MgB2Se4 (space group I4/m, No. 87) by PBEsol -> formation energy -0.36 eV/atom
K2NiF4-type rubidium tetrafluorozincate by PET-MAD-S 1.6 (machine-learned potential) -> formation energy -2.88 eV/atom
Sc2HfRu2 (space group P-3m1, No. 164) by MACE-MPA-0 (machine-learned potential) -> formation energy -0.43 eV/atom
TaCo2Ni (space group P4/mmm, No. 123) by MACE-MPA-0 (machine-learned potential) -> formation energy -0.30 eV/atom
MgLaScIn (space group F-43m, No. 216) by PBEsol -> formation energy -0.31 eV/atom
BiSbS2Te (space group Cm, No. 8) by r2SCAN+D3(BJ) -> formation energy -0.34 eV/atom
Cd3SeTe2 (space group C2/c, No. 15) by PBEsol -> formation energy -0.32 eV/atom
GeSbSe3 (space group R3m, No. 160) by SCAN+rVV10 -> formation energy -0.18 eV/atom
Mg2ZrSO3 (space group Cm, No. 8) by LDA -> formation energy -2.67 eV/atom
LaTlSSe (space group P-6m2, No. 187) by optB88-vdW -> formation energy -1.61 eV/atom
BeZn4S2Se3 (space group R3m, No. 160) by r2SCAN+rVV10 -> formation energy -0.89 eV/atom
K2EuCdBiSb (space group I2_12_12_1, No. 24) by HSE06 -> formation energy -0.67 eV/atom
SnZn3SSe3 (space group P3m1, No. 156) by WC (remark: doubtful: it includes the strain energy of another functional's geometry) -> formation energy -0.53 eV/atom
LiLaNI (space group R3m, No. 160) by HSE06 (remark: doubtful: it includes the strain energy of another functional's geometry) -> formation energy -1.34 eV/atom
Cd3SbBr3 (space group Pm) by HSE06 -> formation energy -0.73 eV/atom
C40 vanadium disilicide (space group P6_422, No. 181) by optPBE-vdW -> formation energy -0.35 eV/atom; vs expt.: formation enthalpy -125.52 kJ/mol (298 K)
Rb2AgAuS2 (space group P-6m2, No. 187) by r2SCAN -> formation energy -0.76 eV/atom
Ga2AlP2N (space group Imm2) by r2SCAN -> formation energy -0.61 eV/atom
In2AlGaSe4 (space group P1, No. 1) by PBEsol -> formation energy -0.51 eV/atom
AgCuZn2 (space group Pmm2) by HSE06 (remark: doubtful: it includes the strain energy of another functional's geometry) -> formation energy -0.04 eV/atom
WV2C2 (space group R-3m, No. 166) by HSE06 -> formation energy -0.33 eV/atom
In4AlN4Sb (space group R3m) by r2SCAN -> formation energy -0.23 eV/atom
HRhTe2 (space group Pmn2_1, No. 31) by r2SCAN+D3(BJ) -> formation energy -0.18 eV/atom
LaSn (space group Cmcm) by MACE-MPA-0 (machine-learned potential) -> formation energy -0.82 eV/atom